Computed values

We ran DFT (LDA) on the $\mathrm{S_{i}}^{×}$ defect in Mo$_{3}$TiS$_{8}$ (space group P-6m2, No. 187) (relative to the pure elements, supercell of 36 atoms) (remark: doubtful: it includes the strain energy of another functional's geometry) and found that its energy of formation is 1.4 eV. When the $\mathrm{Va_{S}}^{×}$ defect (next to 3 V) in VMoS$_{4}$ (space group P-6m2, No. 187) (relative to the pure elements, supercell of 24 atoms) is calculated with r2SCAN+D3(BJ) (remark: doubtful: it includes the strain energy of another functional's geometry), the energy of formation is 2.2 eV.